Simulation summary

At the B2GP-PLYP-D3(BJ)//ωB97X-D3(BJ) level, the gas-phase dissociative ionization e⁻ + BH2(NH3) → BH(NH3)⁺ + H + 2 e⁻ (remark: not checked against measurements) shows a thermodynamic threshold energy at 0 K of 10.20 eV. According to ωB97M-V//ωB97X-D3(BJ), the gas-phase ion-pair formation e⁻ + BMe2(iPr) → BMe(iPr)⁺ + CH3⁻ + e⁻ (remark: not checked against measurements) has a thermodynamic threshold energy at 0 K of 10.14 eV. According to ωB97M-V//ωB97X-D3(BJ), the gas-phase electron-impact dissociative ionization e + SiFClBrI → SiFClBr⁺ + I + 2e (remark: not checked against measurements) has a thermodynamic threshold energy at 0 K of 11.07 eV. At the PBE0-D3(BJ)//ωB97X-D3(BJ) level, the gas-phase dissociative electron attachment e⁻ + AlMe2F → AlMe2⁻ + F (remark: not checked against measurements) shows a thermodynamic threshold energy at 0 K of 5.88 eV. At the B2GP-PLYP-D3(BJ)//ωB97X-D3(BJ) level, the gas-phase dissociative ionization e⁻ + i-C3F7I → i-C3F7⁺ + I + 2 e⁻ (parent molecule: heptafluoro-2-iodopropane) (remark: this method's mean absolute error is over its lab check's limit) shows a thermodynamic threshold energy at 0 K of 12.12 eV. At the CCSD(T)//ωB97X-D3(BJ) level, the gas-phase dissociative ionization e⁻ + TeOF → TeO⁺ + F + 2 e⁻ (remark: not checked against measurements) shows a thermodynamic threshold energy at 0 K of 12.88 eV. According to ωB97M-V//ωB97X-D3(BJ), the gas-phase dissociative ionization e⁻ + C6F5 → C6F4 (SMILES Fc1c#cc(F)c(F)c1F) + F⁺ + 2 e⁻ (parent molecule: pentafluorophenyl radical) (remark: not checked against measurements) has a thermodynamic threshold energy at 0 K of 21.35 eV. At the PBE0-D3(BJ)//ωB97X-D3(BJ) level, the gas-phase electron-impact dissociative ionization e + LuOF → LuF⁺ + O + 2e (remark: not checked against measurements) shows a thermodynamic threshold energy at 0 K of 12.13 eV. At the ωB97M-V//ωB97X-D3(BJ) level, the gas-phase dissociative electron attachment e⁻ + In(OiPr)2 → In(OiPr) + OiPr⁻ (remark: not checked against measurements) shows a thermodynamic threshold energy at 0 K of -0.50 eV. According to CCSD(T)//ωB97X-D3(BJ), the gas-phase dissociative ionization e⁻ + Rh(CO)(CNMe) → Rh(CNMe)⁺ + CO + 2 e⁻ (CNMe: methyl isocyanide) (remark: not checked against measurements) has a thermodynamic threshold energy at 0 K of 8.44 eV. According to ωB97M-V//ωB97X-D3(BJ), the electron-induced dipolar dissociation of gaseous La(OH)$_3$ into La(OH)$_2$⁺ and OH⁻ (remark: not checked against measurements) has a thermodynamic threshold energy at 0 K of 8.42 eV. At the B2GP-PLYP-D3(BJ)//ωB97X-D3(BJ) level, the gas-phase ion-pair formation e⁻ + Si(NEtMe)(OMe)3 → Si(OMe)3⁻ + NEtMe⁺ (rearranged) + e⁻ (remark: not checked against measurements) shows a thermodynamic threshold energy at 0 K of 8.22 eV. According to ωB97M-V//ωB97X-D3(BJ), the gas-phase dissociative ionization e⁻ + SeMe(SiH3) → Se(SiH3) + CH3⁺ + 2 e⁻ (remark: not checked against measurements) has a thermodynamic threshold energy at 0 K of 12.35 eV. According to PBE0-D3(BJ)//ωB97X-D3(BJ), the gas-phase dissociative ionization e⁻ + Si(OEt) → Si + OEt⁺ (rearranged) + 2 e⁻ (remark: not checked against measurements) has a thermodynamic threshold energy at 0 K of 10.77 eV. At the B2GP-PLYP-D3(BJ)//ωB97X-D3(BJ) level, the gas-phase dissociative ionization e⁻ + HfCl4(thf) → HfCl4⁺ + THF + 2 e⁻ (thf: tetrahydrofuran) (remark: not checked against measurements) shows a thermodynamic threshold energy at 0 K of 12.48 eV. At the ωB97M-V//ωB97X-D3(BJ) level, the gas-phase electron-impact dissociative ionization e + NbFCl$_4$ → NbFCl$_3$⁺ + Cl + 2e (remark: not checked against measurements) shows a thermodynamic threshold energy at 0 K of 10.94 eV. According to ωB97M-V//ωB97X-D3(BJ), the gas-phase dissociative electron attachment e⁻ + TaF5(SMe2) → TaF4(SMe2) + F⁻ (remark: not checked against measurements) has a thermodynamic threshold energy at 0 K of 2.85 eV. According to B2GP-PLYP-D3(BJ)//ωB97X-D3(BJ), the gas-phase electron-impact dissociative ionization Li(allyl) + e⁻ → allyl⁺ + Li + 2e⁻ (remark: not checked against measurements) has a thermodynamic threshold energy at 0 K of 10.09 eV. At the PBE0-D3(BJ)//ωB97X-D3(BJ) level, the gas-phase dissociative electron attachment e⁻ + SiCpMe3 → SiMe3⁻ + Cp (remark: not checked against measurements) shows a thermodynamic threshold energy at 0 K of 2.38 eV. At the B2GP-PLYP-D3(BJ)//ωB97X-D3(BJ) level, the gas-phase ion-pair formation e⁻ + AlHMe → AlH⁺ + CH3⁻ + e⁻ (remark: not checked against measurements) shows a thermodynamic threshold energy at 0 K of 10.10 eV. According to ωB97M-V//ωB97X-D3(BJ), the gas-phase dissociative ionization e⁻ + CH2NMe2 → CH3N(CH)CH3⁺ + H + 2 e⁻ (parent molecule: dimethylaminomethyl radical) (remark: not checked against measurements) has a thermodynamic threshold energy at 0 K of 10.50 eV. At the ωB97M-V//ωB97X-D3(BJ) level, electron-impact ionization of [ZnBr$_2$]2(g) with fragmentation (ion: ZnBr$_2$⁺, neutral: ZnBr$_2$, outgoing electrons: 2) (remark: not checked against measurements) shows a thermodynamic threshold energy at 0 K of 11.61 eV. According to r2SCAN-D4//ωB97X-D3(BJ), the gas-phase dissociative electron attachment e⁻ + SH(OiPr) → SH + OiPr⁻ (remark: not checked against measurements) has a thermodynamic threshold energy at 0 K of 0.72 eV. At the r2SCAN-D4//ωB97X-D3(BJ) level, the gas-phase dissociative electron attachment e⁻ + GaCl2(NH2) → GaCl2 + NH2⁻ (remark: not checked against measurements) shows a thermodynamic threshold energy at 0 K of 2.93 eV. At the r2SCAN-D4//ωB97X-D3(BJ) level, the gas-phase ion-pair formation e⁻ + BMe2(CH2tBu) → BMe2⁺ + CH2tBu⁻ + e⁻ (remark: not checked against measurements) shows a thermodynamic threshold energy at 0 K of 10.02 eV. At the PBE0-D3(BJ)//ωB97X-D3(BJ) level, the gas-phase dissociative ionization e⁻ + AlMe3(NCMe) → AlMe3 + MeCN⁺ + 2 e⁻ (NCMe: acetonitrile) (remark: not checked against measurements) shows a thermodynamic threshold energy at 0 K of 12.52 eV. At the PBE0-D3(BJ)//ωB97X-D3(BJ) level, the gas-phase dissociative electron attachment e⁻ + SOI2 → SOI + I⁻ (remark: not checked against measurements) shows a thermodynamic threshold energy at 0 K of -1.88 eV. At the PBE0-D3(BJ)//ωB97X-D3(BJ) level, the gas-phase ion-pair formation e⁻ + RhCp(PMe3) → Rh(PMe3)⁺ + Cp⁻ + e⁻ (remark: not checked against measurements; a ground state's spin is unsure) shows a thermodynamic threshold energy at 0 K of 7.21 eV. According to r2SCAN-D4//ωB97X-D3(BJ), the gas-phase dissociative electron attachment e⁻ + GaMe2(dmp) → GaMe(dmp)⁻ + CH3 (dmp: 3-dimethylaminopropyl) (remark: not checked against measurements) has a thermodynamic threshold energy at 0 K of 2.65 eV. At the B2GP-PLYP-D3(BJ)//ωB97X-D3(BJ) level, the gas-phase ion-pair formation e⁻ + GaMe(OH2) → Ga(OH2)⁺ + CH3⁻ + e⁻ (remark: not checked against measurements) shows a thermodynamic threshold energy at 0 K of 7.77 eV. At the r2SCAN-D4//ωB97X-D3(BJ) level, the gas-phase dissociative electron attachment e⁻ + Ni(CO)2(CNMe) → Ni(CO)(CNMe)⁻ + CO (CNMe: methyl isocyanide) (remark: not checked against measurements; the double hybrid and the other functionals disagree) shows a thermodynamic threshold energy at 0 K of 1.12 eV. According to r2SCAN-D4//ωB97X-D3(BJ), the gas-phase dissociative electron attachment e⁻ + ZnMe2(SMe2) → ZnMe(SMe2)⁻ (as loosely held pieces) + CH3 (remark: not checked against measurements) has a thermodynamic threshold energy at 0 K of 2.22 eV.